First-principles data

- CrNi5Zn4 (P4/mmm, no. 123), (110) slab, 5.5 Å thick film: PBEsol (remark: doubtful: the cells may be in different spin or electronic states, so their differences needn't come from the stated change) surface energy 2.1 J/m2
- Zn5Se2Te3 (Imm2, no. 44), neutral point defect V(Zn) (next to 3 Se and 1 Te), 30-atom simulation cell, with respect to the elemental phases: HSE06 (remark: doubtful: it includes the strain energy of another functional's geometry) formation energy 3.7 eV